Computed values

We ran HISS on interstitial C near the interface of SiO2 with the ±c faces of 4H-SiC (0.6 Å into the amorphous SiO2 from interface 2, the C face, (000-1), of 4H-SiC against SiO2, bonded to 1 C + 2 O at charge +2, bonded to 1 C + 1 H + 1 O + 1 Si at charge -2) (remark: one site in one model; a metastable level in HSE06; includes a wider rearrangement of the stack; the same calculation in HSE06 missed its lab check) and found that its transition level above valence band of 4H-SiC (+2/+1) is 1.35 eV and its transition level above valence band of 4H-SiC (+1/0) is 0.07 eV.